Simulation summary

crystal  space group  system  method  remark  result
Bi12ThO20  I23  -  r²SCAN  -  DOS effective mass of electrons m_de 0.87 mₑ; m*_e along the lightest axis 0.51 mₑ; largest principal value of the conduction-band effective mass tensor 0.51 mₑ; energy of the next band above the CBM at the same k-point, relative to the CBM 0.00 eV; hole DOS mass 2.95 mₑ; smallest principal effective mass of holes 1.62 mₑ
In2O2(C4O4)  C2/m  -  r2SCAN+rVV10  -  mass density 4.29 g/cm^3; energy relative to the most stable decomposition products 365 meV per atom; cohesion energy 5.39 eV/atom
K2Mg(SeO3)2  R-3m  -  HSE  -  total (electronic + ionic) dielectric constant 9.0
Nb2Ni  I4/mcm  -  r²SCAN  -  magnetization M 0.00 μB/atom
AuGaTe2  I-42d  -  r2SCAN+rVV10  -  formation energy from the elements -0.22 eV/atom
Mg2IrSi  P6_3/mmc  -  r²SCAN  -  mass density 6.72 g/cm^3; energy relative to the most stable decomposition products -74 meV per atom; cohesion energy 4.45 eV/atom; total DOS at the Fermi energy 0.18 per eV per atom
MgSnF4  C2/c  -  r2SCAN+rVV10  -  formation energy from the elements -3.13 eV/atom
PtCd3  I4/mmm  -  PBEsol with the coupling to phonons  -  Sommerfeld coefficient 3.60 mJ/(mol K²)
Li6BeO4  P4_2/nmc  temperature: 300, bands: hse06, carriers: holes, doping: 19  phonons at Γ and the response to a field (r2SCAN)  -  static dielectric constant ε_s (AMSET input) 7.3; effective PO phonon energy ħω_PO 94 meV
Pb2DyTaO6  Imm2  -  r²SCAN  4f moments left out  magnetization M 0.00 μB/atom
Zr2PtN  Cmcm  -  r²SCAN  -  formation energy from the elements -1.46 eV/atom
tetragonal CsAgCl2  -  -  r²SCAN  -  mass density 4.09 g/cm^3; energy relative to the most stable decomposition products -7 meV per atom; cohesion energy 3.01 eV/atom